| Crystal | System | Functional | Remark | Electron affinity [eV] |
|---|---|---|---|---|
| WSSe | neutral Se antisite on the S site in a sheet, 36-atom cell | HSE06@PBE | doubtful | 3.62 |
| PtS2 | neutral S antisite on the Pt site in a sheet, 36-atom cell | HSE06@PBE | - | 4.49 |